DFT results

r2SCAN predicts that tetragonal SnBeP2 in P-4m2, #115 has an energy of formation of -0.28 eV per atom. r2SCAN predicts that rhombohedral BeZnSiO4 in R3, #146 has a bulk modulus of 165 GPa. r2SCAN+rVV10 predicts that tetragonal In5AsP4 in I-4, #82 (temperature: 300) has a lattice thermal conductivity in its best direction at 300 K by the Boltzmann equation in r2SCAN of 40.40 W/(m K), a mean lattice thermal conductivity with one isotope of each element at 300 K by the Boltzmann equation in r2SCAN of 39.25 W/(m K), a share of the heat-carrying phonons' scattering that is by four-phonon collisions at 300 K by the Boltzmann equation in r2SCAN of 25.7 %, a free path beyond which half of the heat is carried at 300 K by the Boltzmann equation in r2SCAN of 850.5 nm, a lattice thermal conductivity along a at 300 K by the Boltzmann equation in r2SCAN of 40.40 W/(m K) and a lattice thermal conductivity along b at 300 K by the Boltzmann equation in r2SCAN of 40.40 W/(m K). HSE06 gives rhombohedral ScSiSe3 in R-3, #148 a calculated least direct gap of 2.15 eV. HSE06 gives monoclinic Ta2ZrHfO9 in Pm, #6 a calculated band gap of 3.89 eV. r2SCAN, of the electrons alone, at long wavelengths gives monoclinic WScMgLiN4 in Pc, #7 a birefringence of 0.328 and a refractive index of 2.402. r2SCAN predicts that tetragonal PtCoFe in I4mm, #107 has a volume of 12.9 Å³ per atom. r2SCAN gives trigonal NbZr5N6 in P-3m1, #164 (no spin) a density of 7.41 g/cm³, a cohesive energy of 7.09 eV/atom and a states at Fermi level of 0.343 per eV per atom.